Computed values

| Formula | Space group | Case | Method | Remark | Result | experiment |
|---|---|---|---|---|---|---|
| CsTaF₆ (cesium hexafluorotantalate) | R3̄, #148 | (011̄2) surface | r²SCAN | - | γ_surf 0.13 J m-2 | - |
| Ca₂Sn (dicalcium stannide) | Pnma, #62 | temperature: 600, bands: hse06, carriers: electrons, doping: 19 | perturbation theory (r²SCAN) | - | electronic relative permittivity εel provided to AMSET 14.2 | - |
| CuMg5O6 | C2/m | - | HSE06 | without scattering by spins | a-axis lattice thermal conductivity at 300 K (BTE, HSE06) 13.00 W/(m·K); κ_lat along the b axis at 300 K from the phonon Boltzmann equation in HSE06 14.53 W/(m·K); lattice thermal cond. κ_latt ∥ c (T = 300 K, HSE06, Boltzmann eq.) 12.85 W/(m·K); Tr(κL)/3 of the isotope-pure crystal at 300 K from the phonon Boltzmann equation with HSE06 14.08 W/(m·K); phonon thermal conductivity in the direction of highest conductivity at 300 K from HSE06 Boltzmann transport calculations 14.69 W/(m·K) | - |
| Mg4MnTe4S | I-4 | - | r²SCAN+rVV10 | - | net magnetic moment μ 0.00 Bohr magnetons per atom | - |
| double perovskite Sr₂VMoO₆ | - | - | r²SCAN | - | average volume per atom 12.0 Å³/atom | - |
| AlZr₃N₂ | P6₃/mmc, #194 | - | r²SCAN | - | bulk modulus B0 177 GPa | - |
| TiNb₄MoSn₂ | P4̄m2, #115 | - | r²SCAN | - | r2SCAN resistivity of a square wire of width 8 nm at 300 K 175.0 micro-ohm cm | - |
| SrTa₄O₁₁ | P6₃22, #182 | (101̄0) surface | r²SCAN | - | γ_surf 1.23 J m-2 | - |
| SiC (silicon carbide) | Pnnm, #58 | (010) surface | r²SCAN | - | γ_surf 3.21 J m-2 | SiC (hexagonal, P63mc): mean surface energy = 3 J/m² |
| Bi₂MoO₆ | Aea2, #41 | - | AMSET (on r²SCAN's bands) | - | electron drift mobility in the photodiode 3.9 cm² V⁻¹ s⁻¹; hole mobility in the photodiode 2.3 cm² V⁻¹ s⁻¹ | - |
| KTlSe | R3m | - | r²SCAN+rVV10 | - | average volume per atom 33.8 Å³/atom | - |
| Tl4GaSi3Te9 | R-3m | - | r²SCAN+rVV10 | - | modulus of rigidity 5 GPa; tensile modulus 15 GPa | - |
| Zn₂GeSiAs₄ | I4̄2m, #121 | (103) surface | r²SCAN+rVV10 | - | γ_surf 1.00 J m-2 | - |
| Na₃SbTe₃ | R3c, #161 | - | r²SCAN+rVV10 | - | average volume per atom 30.7 Å³/atom | - |
| GaHfNbO₆ | I4̄, #82 | - | r²SCAN | - | formation energy -2.92 eV per atom | - |
| C₂₉H₄ | P1̄, #2 | - | r²SCAN+rVV10 | - | bulk modulus B0 140 GPa | - |
| Na₃AgTe₂ | Ibam, #72 | (141) surface | r²SCAN+rVV10 | - | γ_surf 0.38 J m-2 | - |
| HgTi₂O₅ | P1̄, #2 | - | r²SCANh | - | calculated direct band gap 4.04 eV; calculated density 5.70 g/cm^3 | - |
| Na₇Ge₃Se₇ | P1̄, #2 | (111) surface | r²SCAN+rVV10 | - | γ_surf 0.38 J m-2 | - |
| LuScH₂O₂ | P4̄m2, #115 | (101) surface | r²SCAN | may be polar | γ_surf 1.15 J m-2 | - |
| V₂CH | R3̄m, #166 | - | r²SCAN | - | r2SCAN resistivity of a square wire of width 8 nm at 300 K 26.1 micro-ohm cm | - |
| GdYH₂O₂ | Pmc2₁, #26 | - | r²SCAN | - | modulus of rigidity 69 GPa; tensile modulus 174 GPa | - |
| MgCuBe₄ | F4̄3m, #216 | - | GGA-PBEsol | - | bulk resistivity at room temperature 12.4 micro-ohm cm | - |
| ScHf₃N | Pmn2₁, #31 | - | r²SCAN | - | average volume per atom 18.7 Å³/atom | - |